[PET-MAD-S 1.6 (machine-learned potential)] hexagonal LaPd2Ga in P63/mmc: c44 = 23.55 GPa, ν_VRH = 0.358, longitudinal acoustic velocity (polycrystalline average) = 3.929 km/s, polycrystalline shear wave velocity = 1.847 km/s, Debye temperature derived from elastic moduli = 226.3 K
[MACE-MPA-0 (machine-learned potential)] tetragonal TiCuAl4 in I4/mmm: c44 = 63.88 GPa, ν_VRH = 0.292
[PET-MAD-S 1.6 (machine-learned potential)] tetragonal Cd2SePo in I-42d: c44 = 17.25 GPa, frequency of the highest optical mode at Γ in the computed cell = 169.8 1/cm, ν_VRH = 0.362, longitudinal acoustic velocity (polycrystalline average) = 2.988 km/s, polycrystalline shear wave velocity = 1.390 km/s, Debye temperature derived from elastic moduli = 145.0 K
[PET-OMat-S+D3(BJ) (machine-learned potential)] rhombohedral CsLi2BiBr6 in R-3: c44 = 4.22 GPa, ν_VRH = 0.292, longitudinal acoustic velocity (polycrystalline average) = 2.369 km/s, polycrystalline shear wave velocity = 1.284 km/s, Debye temperature derived from elastic moduli = 129.4 K
[MACE-MPA-0 (machine-learned potential)] hexagonal CaMgAl in P-62m (remark: doubtful: it relaxed to a cell whose proportions differ from the given one's by over 8%): c44 = 35.90 GPa, ν_VRH = 0.244, longitudinal acoustic velocity (polycrystalline average) = 5.666 km/s, polycrystalline shear wave velocity = 3.299 km/s, Debye temperature derived from elastic moduli = 370.1 K
[SevenNet-0 (machine-learned potential)] Ba2Sr2P2O in I4/mmm: c44 = 15.58 GPa, ν_VRH = 0.291, longitudinal acoustic velocity (polycrystalline average) = 4.119 km/s, polycrystalline shear wave velocity = 2.235 km/s, Debye temperature derived from elastic moduli = 242.3 K
[MACE-MPA-0 (machine-learned potential)] tetragonal FeCoPd2P2 in P-4m2: c44 = 57.53 GPa, ν_VRH = 0.328, longitudinal acoustic velocity (polycrystalline average) = 5.504 km/s, polycrystalline shear wave velocity = 2.785 km/s, Debye temperature derived from elastic moduli = 399.1 K
[MACE-MPA-0 (machine-learned potential)] LaAu2In2 in I4/mmm: c44 = 22.35 GPa, ν_VRH = 0.395, longitudinal acoustic velocity (polycrystalline average) = 3.062 km/s, polycrystalline shear wave velocity = 1.274 km/s, Debye temperature derived from elastic moduli = 147.8 K
[PBEsol+D3(BJ)] Ba2AgSbO6 in I4/m: c44 = 24.02 GPa, ν_VRH = 0.357, longitudinal acoustic velocity (polycrystalline average) = 4.984 km/s, polycrystalline shear wave velocity = 2.348 km/s, Debye temperature derived from elastic moduli = 324.4 K
[PET-MAD-S 1.6 (machine-learned potential)] tetragonal TiV2N in P4/nmm: c44 = 53.06 GPa, ν_VRH = 0.311, longitudinal acoustic velocity (polycrystalline average) = 7.108 km/s, polycrystalline shear wave velocity = 3.725 km/s, Debye temperature derived from elastic moduli = 548.5 K
[MACE-MPA-0 (machine-learned potential)] rhombohedral Ga5N2As2Sb in R3m: c44 = 22.45 GPa, ν_VRH = 0.368, longitudinal acoustic velocity (polycrystalline average) = 4.182 km/s, polycrystalline shear wave velocity = 1.911 km/s, Debye temperature derived from elastic moduli = 238.7 K
[PET-OMAD-S (machine-learned potential)] tetragonal CsSrSb in P4/nmm: c44 = 3.75 GPa, ν_VRH = 0.316, longitudinal acoustic velocity (polycrystalline average) = 2.454 km/s, polycrystalline shear wave velocity = 1.272 km/s, Debye temperature derived from elastic moduli = 118.2 K
[PET-OMAD-S (machine-learned potential)] tetragonal Ti4NbGa3 in I4/mmm: c44 = 80.63 GPa, ν_VRH = 0.388, longitudinal acoustic velocity (polycrystalline average) = 4.979 km/s, polycrystalline shear wave velocity = 2.128 km/s, Debye temperature derived from elastic moduli = 286.2 K
[rev-vdW-DF2] 3R-WS2 in R3m: c44 = 16.92 GPa, ν_VRH = 0.212
[PET-MAD-S 1.6 (machine-learned potential)] BaMgAu2Ga in I-4m2 (remark: doubtful: it relaxed to a cell whose proportions differ from the given one's by over 8%): c44 = 26.17 GPa, ν_VRH = 0.363, longitudinal acoustic velocity (polycrystalline average) = 3.084 km/s, polycrystalline shear wave velocity = 1.431 km/s, Debye temperature derived from elastic moduli = 166.8 K
[PET-MAD-S 1.6 (machine-learned potential)] YRh2As2 in P4/nmm: c44 = 39.89 GPa, ν_VRH = 0.405, longitudinal acoustic velocity (polycrystalline average) = 4.698 km/s, polycrystalline shear wave velocity = 1.877 km/s, Debye temperature derived from elastic moduli = 243.6 K